DFT results

## clean ruthenium (0001) surface, reaction [C2H5O]* + Ru(EtCp)2 → EtCp* + [C2H5O]Ru(EtCp) (Ru(EtCp)2 = bis(ethylcyclopentadienyl)ruthenium) at a full inhibitor layer of ethanol (bound by EtOH → C2H5O* + ½ H2; 5.7 per nm²), in-plane cell area 1.57 nm²
optB88-vdW//r²SCAN+rVV10 results
remark: not checked against measurements; the separated products may be too high
reaction energy to the fully separated products, referenced to the separated reactants: 2.67 eV